{"formula": "clean Si(111)-2×2 with adatoms", "case": "band of the wag of SiH2 bonded to two Si (one mode per cell) at the reacting site after the step Si2H6(g) → Si2H5* + H* (at an adatom and the nearest rest atom (bare Si and bare Si)), 1.5 nm² cell", "xc": "r2SCAN+rVV10", "remark": "the product may have lower forms", "harmonic wavenumber [cm-1]": 692, "harmonic wavenumber with D in place of H [cm-1]": 536}
{"formula": "alpha-quartz SiO2", "case": "aluminum-for-silicon substitution complexed with a carbon-for-silicon substitution, charge -1, C1 symmetry, local vibrational mode: the 4th highest of 5, in a phonon gap", "xc": "DFT-r2SCAN", "remark": "its lab check passed, but had no case like this", "harmonic wavenumber [cm-1]": 936, "harmonic wavenumber (¹³C in place of ¹²C at the defect's C) [cm-1]": 926}